Computed values

According to r²SCAN, from the Fermi surface, tetragonal AsZr3 (I-4) has a mean plasma frequency of 1.48 eV.
According to r²SCAN+rVV10, from the Fermi surface, Sr2Pr5Pt7 (Cmcm) has a mean plasma frequency of 3.79 eV.
According to r²SCAN+rVV10, from the Fermi surface, tetragonal B2C2La (P4/mbm) has a mean plasma frequency of 4.74 eV.